amorphous oxide of In and Zn in the atomic ratio 1:2, O atom (neighbours Zn at 1.90 Å (which has 4 O), Zn at 1.98 Å (3 O), Zn at 2.01 Å (4 O), In at 2.36 Å (6 O); 3.77 Å from the defect) at an O vacancy holding one H (charge 0; as H on metal; the missing O was bonded to 1 In and 3 Zn; nearest metals Zn at 2.0 Å, Zn at 2.2 Å, Zn at 2.3 Å, In at 2.4 Å and Zn at 2.7 Å) by HSE06 on r2SCAN geometries (remark: not checked against measurements; a learned potential made the glass; it may ionize in a larger cell; this form is never the stable one in HSE06) => isotropic ¹⁷O hyperfine constant a_iso -55.6 MHz, ¹⁷O hyperfine principal value (smallest in magnitude) -43.4 MHz, ¹⁷O HFC tensor principal value of intermediate magnitude -43.7 MHz, ¹⁷O hyperfine tensor eigenvalue of greatest magnitude -79.7 MHz